Simulation summary

## Sr2PdGa2 (C2/m)
DFT (r2SCAN) results
reflectance (λ = 450 nm): 52 %
reflectance (λ = 550 nm): 60 %
reflectance (λ = 633 nm): 63 %
reflectance (λ = 650 nm): 63 %

## trigonal CHf$_6$O (P$\bar{3}$1c, no. 163)
DFT (r2SCAN) results
modulus of rigidity: 84.1 GPa
Young modulus: 213 GPa
ν: 0.27
crystallographic density D$_x$: 12.9 g/cc
bulk modulus: 151 GPa
A$_U$: 0.03

## triclinic CsLi$_7$O$_{14}$P$_4$ (P$\bar{1}$, no. 2)
DFT (r2SCAN) results
r2SCAN band gap without spin-orbit coupling: 6.13 eV

## monoclinic AgS$_8$Ta$_4$ (Pm, no. 6)
r2SCAN+rVV10 results
ΔE$_f$: -1.12 eV atom⁻¹

## Sn(SeO3)2 (P21/c)
DFT (r2SCAN) results
hole effective mass at 10° from the a axis: 2.6 mₑ
hole mass along the b-axis: 3.1 mₑ
hole effective mass at 10 degrees from the direction perpendicular to the ab plane: 5.3 mₑ

## Ca2YVO6 (P21/c)
DFT (r2SCAN) results
modulus of rigidity: 79.1 GPa
Young modulus: 203 GPa
ν: 0.28
crystallographic density D$_x$: 4.28 g/cc
bulk modulus: 157 GPa
A$_U$: 0.33

## orthorhombic Er$_2$Pt (Pnma, no. 62)
DFT (r2SCAN) results
mean Bader basin volume V$_{Bader}$ of Er: 17.9 Å^3
mean Bader basin volume V$_{Bader}$ of Pt: 36.0 Å^3

## tetragonal AlCu (P4/nmm, no. 129)
DFT (r2SCAN) results
mean Bader basin volume V$_{Bader}$ of Cu: 16.8 Å^3
mean Bader basin volume V$_{Bader}$ of Al: 9.7 Å^3

## orthorhombic Ag$_3$Au (Pmmm, no. 47)
DFT (r2SCAN) results
interband contribution to ε$_2$ at 3 eV: 3.5
interband contribution to ε$_2$ at 5 eV: 4.3

## monoclinic CuFeLaO$_6$Zn (Pc, no. 7)
r2SCAN+U results
La-site V$_{zz}$: -15.1 ×10²¹ V/m²
lanthanum electric field gradient (EFG) asymmetry parameter: 0.69
La NQCC (absolute value): 75.0 MHz
maximum lanthanum nuclear quadrupole resonance (NQR) frequency: 15.3 MHz
Cu-site V$_{zz}$: -14.0 ×10²¹ V/m²
copper electric field gradient (EFG) asymmetry parameter: 0.02

## MgAl2Te2Se2 (P1)
r2SCAN+rVV10 results
Al–Se nearest-neighbor distance: 2.41 Å
Mg–Se nearest-neighbor distance: 2.59 Å
Al–Te nearest-neighbor distance: 2.61 Å

## orthorhombic AlMn$_2$Pt$_3$ (Cmmm, no. 65)
DFT (r2SCAN) results
ΔE$_f$: -0.87 eV atom⁻¹

## monoclinic F$_5$NpRb (C2/c, no. 15)
r2SCAN shifted to the HSE06 gap results
refractive index in the long-wavelength limit: 1.39
high-frequency dielectric constant ε$_∞$: 1.93
refractive index at 589 nm: 1.40
Δn (long-wavelength limit): 0.042
birefringence at a wavelength of 589 nm: 0.044
Abbe's number: 74

## monoclinic La$_2$LiMoO$_6$ (P2$_1$/c, no. 14)
r2SCAN+U results
La NQCC (absolute value): 56.7 MHz
maximum lanthanum nuclear quadrupole resonance (NQR) frequency: 12.1 MHz
Mo-site V$_{zz}$: 8.44 ×10²¹ V/m²
molybdenum electric field gradient (EFG) asymmetry parameter: 0.61
Mo NQCC (absolute value): 4.49 MHz
maximum molybdenum nuclear quadrupole resonance (NQR) frequency: 1.27 MHz

## Pd2AgSb2 (C2/m)
DFT (r2SCAN) results
occupation n_4d per Pd atom: 9.4
band center ε_4d − E$_F$ of occupied Pd states: -3.36 eV
occupation n_4d per Ag atom: 9.8
band center ε_4d − E$_F$ of occupied Ag states: -5.06 eV
occupation n_5s per Sb atom: 1.7
band center ε_5s − E$_F$ of occupied Sb states: -9.61 eV

## tetragonal Ga$_6$LaPt (P4/mmm, no. 123)
DFT (r2SCAN) results
nearest-neighbour spacing d(Ga–Ga): 2.42 Å
Pt–Ga nearest-neighbor distance: 2.57 Å
La–Ga nearest-neighbor distance: 3.32 Å

## hexagonal CaLaRh$_4$Sn$_2$ (P$\bar{6}$m2, no. 187)
DFT (r2SCAN) results
N_3d(E$_F$) of Ca in states/(eV·Ca atom): 0.31
N_5d(E$_F$) of La in states/(eV·La atom): 0.50
N_4f(E$_F$) of La in states/(eV·La atom): 0.042
N_4d(E$_F$) of Rh in states/(eV·Rh atom): 0.51
N_5s(E$_F$) of Sn in states/(eV·Sn atom): 0.046
N_5p(E$_F$) of Sn in states/(eV·Sn atom): 0.48

## trigonal AlPd$_4$SnY$_2$ (P$\bar{3}$m1, no. 164)
DFT (r2SCAN) results
N_4d(E$_F$) of Y in states/(eV·Y atom): 0.67
N_4d(E$_F$) of Pd in states/(eV·Pd atom): 0.18
N_3p(E$_F$) of Al in states/(eV·Al atom): 0.97
N_5s(E$_F$) of Sn in states/(eV·Sn atom): 0.034
N_5p(E$_F$) of Sn in states/(eV·Sn atom): 0.72

## rhombohedral Ba$_2$Mg$_9$Sr (R$\bar{3}$m, no. 166)
DFT (r2SCAN) results
hyperbolic spectral bandwidth Δ(ħω): 0.00 eV
mean imaginary part of the interband dielectric function from 800 to 2500 nm: 41

## Fe2VAl (P4/mmm)
DFT (r2SCAN) results
colour parameter L*: 81
CIE 1976 a* coordinate: 1
yellowness (b*): 0.00
metric chroma C*$_{ab}$: 1

## monoclinic Br$_5$CaGeRb (C2/c, no. 15)
r2SCAN+rVV10 results
mean Bader basin volume V$_{Bader}$ of Rb: 28.3 Å^3
mean Bader basin volume V$_{Bader}$ of Ca: 14.0 Å^3
mean Bader basin volume V$_{Bader}$ of Ge: 20.3 Å^3
mean Bader basin volume V$_{Bader}$ of Br: 40.8 Å^3

## ScIr6Si4 (P-6m2)
DFT (r2SCAN) results
Ir–Si nearest-neighbor distance: 2.35 Å
Sc–Si nearest-neighbor distance: 3.00 Å

## tetragonal N$_5$NdSm$_4$ (I4, no. 79)
DFT (r2SCAN) results
average Nd Bader charge: 1.84 e
average Sm Bader charge: 1.85 e
average N Bader charge: -1.85 e

## YIrSi2 (Cmcm)
DFT (r2SCAN) results
cell volume per atom: 17.9 Å^3/atom